crystal  system  functional  remark  trap energy E_T − E_V for the +1/0 transition, with respect to the a-InGaZnO₄ valence band [eV]  trap energy E_T − E_V for the 0/-1 transition, with respect to the a-InGaZnO₄ valence band [eV]
C replacing O near the interface of an amorphous SiO₂ layer on amorphous InGaZnO₄  1.2 Å into the amorphous SiO2 from interface 1  HISS  one site in one model; a metastable level in HSE06; the same calculation in HSE06 missed its lab check  2.40  3.49